Simulation summary

rev-vdW-DF2//r2SCAN+rVV10 predicts that the etch step (*O)ZrF3 + H2O(g) → *OH + ZrF3(OH)(g) (H2O breaking the last Zr-O back bond; once the site has reacted with 2 HF; Zr in place of the reacting Si atom; the site also has a dative bond to *OH) on α-cristobalite SiO2 cut along the (101) plane and hydroxylated to 4.9 Q³ Si–OH groups per nm² (1.63 nm² cell) (remark: not checked against measurements) has an energy of adsorption before reaction (negative = favourable) of -0.88 eV, an overall reaction energy (isolated reactants to isolated products) of 1.19 eV, an E(separated products) − E(separated reactants) at the best site found of 1.08 eV, an energy change on forming the adsorbed products from the separated reactants of -0.31 eV and an energy required to desorb the volatile reaction product of 1.50 eV.
HISS gives the O_C defect in cubic diamond (C) (net spin 1 μB at charge +1 and 0 μB at charge 0) (remark: the spin is unsure; may be a broken-symmetry spin state; the carrier changes its orbital on the way; such barriers missed their lab check, and real ones can be far lower) a Marcus electron-capture barrier, q = +1 of 1.38 eV.
BEEF-vdW on rescaled rev-vdW-DF2 geometries predicts that near-surface N diffusion into the Al-terminated Al3Ti(110) slab (the most weakly bound atom of an adsorbed layer of 5.7 N atoms/nm² (4 per cell), with the others left on the surface, from its most stable site up to 2.15 Å deep to that 2.15 to 5 Å deep) (remark: not checked against measurements; a lower route may have been missed) has an overall electronic energy barrier (w/o ZPVE) of 1.15 eV.
HSE06 predicts that interstitial S diffusion in CuAu-type InGaAs2 (an ordered alloy, path: the lowest for long-range travel within one plane, charge 0) (remark: a rival form or path lies close; not checked against measurements) has a migration volume ΔVm = ∂Em/∂P of 2.7 Å³, a biaxial strain sensitivity of the activation energy for migration, (001) plane, tension positive of -69 meV/%, a min. dE_m/dε over orientations (uniaxial stress ∥ [100], tetragonal cell, tensile ε > 0) of -80 meV/% and a maximum strain derivative of the migration barrier over orientations, for tensile strain under uniaxial stress along [100] of the tetragonal cell of 12 meV/%.
PBEsol on r2SCAN geometries predicts that interstitial Fe in MoP (P-6m2) (remark: not checked against measurements) has a heat of solution of Fe from bulk iron of 2.97 eV.
PBEsol on r2SCAN geometries gives the Ti_Ni defect in cubic Ni1 Si2 (Fm-3m) (remark: not checked against measurements) a defect formation energy of dissolved Ti, chemical potentials fixed by bulk Ti and bulk Ni of 2.02 eV.
optB88-vdW//rev-vdW-DF2 gives the reaction SiBr2I2* → SiBr2I* + I* on Si-terminated TiSi(210) (axes b < c < a) (remark: the same calculation in rev-vdW-DF2 missed its lab check; an adsorbate has partly split; it probably has a faster way to split; no saddle, as the path falls straight to the products; further bonds break past the saddle) an E_max(proposed path) − E(adsorbed reactant) of 0.01 eV.
PBEsol gives gallium-doped ZrO2 in the polar Pca2_1 phase, Ga on 12.5% of cation sites with compensating V_O on 3.12% of O sites (clamped to the polar phase's (111) plane at +2% biaxial strain, in its own lowest orientation, one quasi-random Zr28Ga4O62 cell) (remark: not checked against measurements; the best-oriented polar phase is strongly distorted) a shortest pseudocubic lattice parameter of 5.056 Å, an intermediate pseudocubic lattice parameter of 5.119 Å and a max(apc, bpc, cpc) of 5.279 Å.
LAK with a full core hole on r2SCAN geometries gives an O atom (neighbours Zn at 1.94 Å (which has 4 O), Zn at 1.94 Å (4 O), Zn at 2.10 Å (5 O), In at 2.23 Å (6 O)) in amorphous indium-zinc oxide (1:5 In:Zn) (defect-free, quenched sample 3, 1 eV broadening, energy scale calibrated to ZnO's measured peak) (remark: such values missed their lab check; a learned potential made the glass) an O K-edge XANES onset energy at σ = 0.25 Mb of 532.00 eV, an E_centroid (O K-edge XAS, 528–548 eV) of 538.46 eV, a 1st peak energy in O K-XANES (of 3 peaks) of 534.5 eV, a position of the 2nd of 3 oxygen K-edge absorption peaks of 537.7 eV and an O K-edge photoabsorption peak location (no. 3 of 3) of 543.6 eV.
HSE06 gives a single nitrogen vacancy near the interface of fully strained Al0.5Ga0.5N on (0001)-oriented GaN (1.5 Å into the Al0.5Ga0.5N from interface 2, the N face, (000-1), of GaN against Al0.5Ga0.5N, at a site bonded to 2 Al + 2 Ga) (remark: one site in one model) a spin-only total magnetic moment of the supercell, charge state -1 of 0.00 Bohr magnetons and a min. Al-Ga distance across vacancy (charge state -1) of 2.72 Å.
r2SCAN gives cubic Rh (Fm-3m) (in tension along [221], other stresses relaxed) a lowest phonon frequency at 5% tensile strain (small-supercell wavevectors, translational modes excluded, negative if imaginary) of 2.61 THz and a lowest phonon frequency at 7.5% tensile strain (small-supercell wavevectors, translational modes excluded, negative if imaginary) of 1.05 THz.
r2SCAN + SOC predicts that hexagonal Cu9 Mg2 Y1 (P6_3/mmc) (r2SCAN structure) has an average Fermi velocity of 5.73 ×10⁵ m/s.
harmonic transition-state theory on rev-vdW-DF2 gives the reaction SiCl2* → SiCl* + Cl* on Co/Si-terminated CoSi2(110) (remark: this method missed its lab check on barriers) a lg(k_fwd/s⁻¹) at 200 °C of 9.2, a lg(k_fwd/s⁻¹) at 300 °C of 9.9, a lg(k_fwd/s⁻¹) at 400 °C of 10.3, a 300 °C reverse rate constant per site at unit coverages, log10(k/s⁻¹) of 5.8 and a log10 of the reactive sticking coefficient at 300 °C of 0.0.
transition-state theory with Eckart tunneling on ωB97M-V//ωB97X-D3(BJ) predicts that the reaction Sn(CH3)4(g) + Si2H6(g) → Sn(SiH3)(CH3)3(g) + SiH3CH3(g) (remark: not checked against measurements) has a log10(k∞/cm³ molecule⁻¹ s⁻¹) at 100 °C of -53.8, a log10(k∞/cm³ molecule⁻¹ s⁻¹) at 200 °C of -45.5, a log10(k∞/cm³ molecule⁻¹ s⁻¹) at 300 °C of -40.1 and a log10(k∞/cm³ molecule⁻¹ s⁻¹) at 400 °C of -36.3.
harmonic transition-state theory on r2SCAN+rVV10//rev-vdW-DF2 predicts that CH3CH(CH3)OH* → CH3CH(CH2)OH* + H* on acac-precovered Mo(110) (2.3 acac/nm²) (1.75 nm² cell, acac: acetylacetonate) (remark: the same calculation in rev-vdW-DF2 missed its lab check on clean surfaces' barriers; the layer has a lower arrangement that the search missed; any barrier to entering the layer is left out; may be too fast, as any rise to the separated fragments isn't counted) has a log10 γ (reaction probability per gas-phase collision with the surface, no blocking by the layer, 300 °C) of -3.4.
harmonic transition-state theory on optB88-vdW//rev-vdW-DF2 gives the reaction Ru(C6H6)(chd)* → Ru(cyclo[CCHCHCHCHCH])(chd)* + H* on Ru(0001) precovered with 7.5 CO per nm² (1.59 nm² cell, chd: 1,3-cyclohexadiene) (remark: the same calculation in rev-vdW-DF2 missed its lab check on clean surfaces' barriers) a lg(k_fwd/s⁻¹) at 200 °C of 4.6, a lg(k_fwd/s⁻¹) at 300 °C of 6.2 and a lg(k_fwd/s⁻¹) at 400 °C of 7.3.
LAK on r2SCAN geometries gives the nearest metal to an H on metal at an O vacancy holding one H (charge -1; with two electrons trapped on metals) in amorphous In-Ga-Zn oxide (In:Ga:Zn = 5:1:3) (remark: such values missed their lab check, which had only other elements; a learned potential made the glass; most sites may ionize in a larger cell; most sites are probably less stable than at charge +1) a site-averaged magnitude of C_Q for ¹¹⁵In (5 sites with In in that position) of 256 MHz, a minimum magnitude of the ¹¹⁵In quadrupolar coupling constant C_Q over 5 In sites of 142 MHz, a max. absolute ¹¹⁵In QCC (C_Q, 5 In sites) of 335 MHz and a 1σ variation over 5 In sites in the unsigned ¹¹⁵In NMR quadrupolar coupling C_Q of 70 MHz.
rev-vdW-DF2 predicts that an ordered monolayer of the thiol C11H24OS (R-SH → RS* + ½ H2, R = 11-hydroxyundecyl) on bare RuAl(110) (remark: this kind of calculation missed its lab check; r2SCAN+rVV10's magnetism here may be an artefact) has a packing density with the lowest energy per molecule among 3.19, 3.99 and 5.32 of 3.99 molecules/nm².
PBEsol ΔSCF on r2SCAN+rVV10 geometries predicts that an In atom (in ClHInO; bonded to O and Cl, and to 3 O of the surface) of the adsorbed product of the step O-InCl2* + H2O → O-InCl(OH)* + HCl (earlier: InCl3 monomer binds at O-H and loses Cl as HCl) on amorphous InGaZnO4 with a surface OH density of 6.9 nm⁻² (coverage 0.86 per nm²) (remark: its lab check passed, but had no case like this; one small patch, and a learned potential made the glass; the surface is metastable, as it has a lower form; its calibration, in a metal, may not carry over; the product may have lower forms) has a binding energy Eb of the indium 3d5/2 level with respect to the vacuum level of the surface without adsorbates (calibrated to one measured line) of 449.73 eV.
HSE06 on r2SCAN geometries predicts that an O atom (bonded to 2 In and 1 Ga; 3.24 Å from the defect) at an O vacancy (charge +2; the missing O was bonded to 1 In and 3 Ga; nearest metals Ga at 1.8 Å, Ga at 2.3 Å, In at 2.8 Å, Ga at 3.2 Å and Ga at 3.5 Å) in amorphous In-Ga oxide (In:Ga = 1:2) (remark: such values missed their lab check; a learned potential made the glass) has a ¹⁷O QCC (C_Q) of 6.51 MHz.
r2SCAN on HSE06 geometries gives the Cu_Ge defect in rutile GeO2 (charge +1, spin 2, about C2v symmetry, nucleus: Cu with 6 O at 1.90 to 1.98 Å, part of the defect and with the most spin) (remark: not a gapped ground state in this method) a Voronoi atomic spin population ρ of 1.070 electrons.
HSE06 on r2SCAN geometries predicts that an O atom (bonded to 1 In and 3 Ga; to 2 In and 2 Ga without the defect; 2.50 Å from the defect) at an O vacancy (charge +2; the missing O was bonded to 1 In and 2 Ga; nearest metals In at 2.3 Å, Ga at 2.5 Å, Ga at 2.9 Å, Ga at 3.1 Å and Ga at 3.3 Å) in amorphous indium-gallium oxide (1:5 In:Ga) (remark: such values missed their lab check; a learned potential made the glass; includes a lasting rearrangement of the glass) has a ¹⁷O QCC (C_Q) of 1.96 MHz.
HSE06 gives wurtzite GaN with Nd on 33.3% of the cation sites (stress-free, one quasi-random Ga32Nd16N48 cell) (remark: the same calculation in r2SCAN+rVV10 missed its lab check) an ion-clamped dielectric constant perpendicular to c of 6.07 and an εzz^∞ (z ∥ c) of 6.07.
PBE0-D3(BJ) on r2SCAN+rVV10 geometries predicts that the reaction Al-N + NH3 → Al-NH2 + H-N of one molecule with one Al-N bond in amorphous Al3O3N (at one 1.91 Å bond picked as typical, with the attacked Al bonded to 1 O and 3 N, and the leaving N to 4 Al at angles of 87°, 113° and 114° to the bond) (remark: not checked against measurements; a learned potential made the glass; other bonds change too; the search is unsure in glasses with a metal) has a pre-reactive complex energy relative to the separated reactants (free molecule and empty glass) of 1.71 eV.
harmonic transition-state theory on r2SCAN+rVV10//rev-vdW-DF2 predicts that dissociation of adsorbed CH2OH into HCHO* and H* on Al-terminated Ni2Al3(10-11) (remark: the same calculation in rev-vdW-DF2 missed its lab check on barriers) has a lg(k_fwd/s⁻¹) at 200 °C of 6.7, a lg(k_fwd/s⁻¹) at 300 °C of 7.8, a lg(k_fwd/s⁻¹) at 400 °C of 8.6 and a 300 °C reverse rate constant per site at unit coverages, log10(k/s⁻¹) of -0.2.
r2SCAN predicts that an O atom (bonded to 1 In and 2 Ga; 2.68 Å from the defect) at interstitial H (charge -1; as H on metal; nearest metals Ga at 1.7 Å, Ga at 2.0 Å, In at 3.1 Å, In at 3.1 Å and In at 3.3 Å) in amorphous indium-gallium oxide (1:1 In:Ga) (remark: not checked against measurements; a learned potential made the glass; usually not the lowest form at this charge; without the cell's charged background, about 0.2 eV higher per unit of positive charge; with the core hole its sign may differ) has an O 1s BE shift (initial state only) vs. mean O BE of the defect-free film of -0.25 eV and an initial-state O 1s core-level binding energy shift relative to the same atom in the defect-free structure of -0.20 eV.
r2SCAN+rVV10 gives a bilayer of GaSe-type Ga2SSe (Se-Ga-Ga-S from the bottom) on SnS2 with its upper layer shifted 1/6 of the cell's long diagonal from AbC CbbC stacking (sites lettered from the bottom, anions in capitals, strained to a common lattice, AbC AccA is at 1/3) (remark: not checked against measurements) an energy relative to AbC AccA stacking of 43.61 meV per unit cell, an interlayer distance between facing atomic planes of 3.568 Å and a change in electrostatic potential from the bottom vacuum to the top vacuum of -190.4 mV.
r2SCAN on r2SCAN+rVV10 geometries gives a Sn atom (bonded to 3 Cl, and to 2 O of the surface) of intact adsorbed SnCl4 on clean (0001)-oriented α-Al2O3 surface (coverage 0.73 per nm²) (remark: partly dissociated, with a bond stretched by over 18%; at best metastable, as a reacted form is lower; less sure, as electrons probably drifted into a level that the hole pulls down) a Bader atomic charge q(Sn) in the core-hole final state, hole charge counted of 2.33 e and a Bader electrons gained by the adsorbate upon core-hole creation (overestimates the charge transfer) of 0.37.
B3LYP-D4/C-PCM gives the aqueous cleavage of the Si-F bond of Si(OH)3-F by OH⁻ (2 further explicit waters, etchant at 1 mol/L, associative path) (remark: this method missed its lab check) a ΔG at 25 °C from the lower to the upper of the two points defining the ωB97M-V barrier of 58.3 kJ/mol.
rev-vdW-DF2 predicts that the reaction SiBrCH3* → CH3* + SiBr* on Si/Ti-terminated C54-TiSi2(131) (axes a < b < c) (remark: the saddle has no imaginary mode on a rigid slab; the barrier may be too low, as DFT didn't follow the whole path) has a carbon-silicon distance in the activated complex (bond being broken) of 3.16 Å, a q_Bader(ads) at the TS of -0.78 e and a ΔE_ZPE‡ for the forward reaction of -0.08 eV.
LAK on r2SCAN geometries predicts that an O atom (bonded to 2 Ga and 1 Zn; to 2 Ga and 2 Zn without the defect; 3.12 Å from the defect) at an O vacancy (charge +2; the missing O was bonded to 1 Ga and 3 Zn; nearest metals Ga at 2.2 Å, Zn at 2.7 Å, Zn at 2.8 Å, Zn at 2.8 Å and Zn at 3.1 Å) in amorphous gallium-zinc oxide (1:1 Ga:Zn) (remark: such values missed their lab check; a learned potential made the glass; includes a lasting rearrangement of the glass) has a ¹⁷O QCC (C_Q) of 5.80 MHz.
collision-limit rate theory on CCSD(T)//ωB97X-D3(BJ) predicts that the gas-phase protolysis VCl4 + HCOOH → V(HCOO)Cl3 + HCl (remark: the same calculation in ωB97M-V missed its lab check on rates; no saddle was found, and the real rate may be far lower; a second search found a slower path, over a saddle) has an upper limit to log₁₀ k at 100 °C (high-pressure limit, k in cm³ molecule⁻¹ s⁻¹) of -12.3, an upper limit to log₁₀ k at 200 °C (high-pressure limit, k in cm³ molecule⁻¹ s⁻¹) of -11.7, an upper limit to log₁₀ k at 300 °C (high-pressure limit, k in cm³ molecule⁻¹ s⁻¹) of -11.3 and an upper limit to log₁₀ k at 400 °C (high-pressure limit, k in cm³ molecule⁻¹ s⁻¹) of -11.1.